pristine W(110), reaction SiH2(NEt2)2 → SiH(NEt2)2* + H* (SiH2(NEt2)2 = bis(diethylamino)silane) at a full inhibitor layer of (dimethylamino)trimethylsilane (bound by SiMe3(NMe2) → SiC5H14N* + ½ H2; 2.0 per nm²), A = 1.48 nm² per cell by r2SCAN+rVV10 (remark: the inhibitors move aside, over an unknown barrier) -> d(Si–H) of the reacting pair at the TS 2.11 angstrom, d(Si–W) of the reacting pair at the TS 2.52 angstrom, d(H–W) of the reacting pair at the TS 1.78 angstrom